First-principles data

fluorinated monoclinic HfO2(-111), with 18.3 F per nm², surface Hf atom (bonded to 3 O, 4 F and H; 2.2 Å below the adsorbate-free surface's top heavy atom) beside intact adsorbed trisilylamine, coverage 0.76 per nm² by PBEsol ΔSCF on r2SCAN+rVV10 geometries (remark: its lab check passed, but had no case like this; the surface is metastable, as it has a lower form; a bond of the surface opens; less sure, as electrons probably drifted into a level that the hole pulls down; less sure for a transition metal in a compound) → core-level Hf 4f7/2 binding-energy shift (relative to the substrate's own line) 0.75 eV